Computed values

Formula  Space group  Functional  Transverse elastic wave velocity in the polycrystal [km/s]  Elastic Debye temperature θD [K]
Be3Zn3TeSe5  Cm  MACE-MPA-0 (machine-learned potential)  2.549  304.3
Ag2Al2SeS3  C2  GGA-PBEsol  2.149  259.6
Au4SnSiBi4  Pm  PET-OMAD-S (machine-learned potential)  0.876  101.4
ordered Na0.5Li0.5H  P4/mmm  GGA-PBEsol  4.773  698.6